Crystal  Theory  Remark  Zr-Si bond length in the first product (bond formed by the reaction) [Å]  MBO of the newly formed Zr–Si bond in product 1  Hirshfeld charge q(Zr) in the first product [e]
the gas-phase silylation ZrF4 + Si2Cl6 → Zr(SiCl3)F3 + SiCl3F  ωB97X-D3(BJ)  an atom bridges the metal and another atom in the product  2.68  0.73  0.80